Computed values

α-cristobalite SiO2(101) with 4.9 single silanols per nm², reaction O-H* + Y(MeCp)3 → O-Y(MeCp)2* + MeCpH (first ligand exchange), 1.63 nm² cell | rev-vdW-DF2//r²SCAN+rVV10 (remark: r2SCAN+rVV10 missed its lab check on barriers) | activation energy from the adsorbed state: 0.49 eV | E_TS − E(separated reactants): -0.70 eV | energy barrier of the reverse surface reaction, from adsorbed products: 0.78 eV | overall activation energy, largest rise from any state to a later one, with desorption included: 0.73 eV
clean Si(001)-2×1 with rebonded SB steps, reaction SiH2Cl2(g) → SiHCl2* + H* (dissociative adsorption) at two neighbouring rebonded atoms at a step's foot (bare Si and bare Si), 4.73 nm² cell | rev-vdW-DF2//r²SCAN+rVV10 (remark: r2SCAN+rVV10 missed its lab check on barriers; the steps were kept buckled, though a level form with spins is lower in some methods) | activation energy from the adsorbed state: 0.24 eV | E_TS − E(separated reactants): -0.39 eV | overall reaction barrier, maximum energy rise from any state to a subsequent state: 0.24 eV